Simulation summary

FeMg12O13 (space group R-3), point defect H(i) by r2SCAN+U => H binding energy (one added atom) -3.01 eV, volume change on inserting one H atom 5.3 Å^3, net cell magnetic moment change ΔM for one added H atom -1 Bohr magnetons
Zr3Ni3InSb2 (space group Imm2), interstitial H by DFT (LDA) => H binding energy (one added atom) -0.08 eV, volume change on inserting one H atom 1.4 Å^3, net cell magnetic moment change ΔM for one added H atom 0.00 Bohr magnetons
HoCoGa5 (space group P4/mmm), interstitial H by DFT (r2SCAN) (remark: 4f moments left out) => H binding energy (one added atom) -0.61 eV, volume change on inserting one H atom 3.4 Å^3, net cell magnetic moment change ΔM for one added H atom 0.00 Bohr magnetons
GeLa2O12Sc2SiSr2 (space group R3), point defect H(i) by DFT (r2SCAN) => H binding energy (one added atom) -3.07 eV, volume change on inserting one H atom 5.3 Å^3, net cell magnetic moment change ΔM for one added H atom 1 Bohr magnetons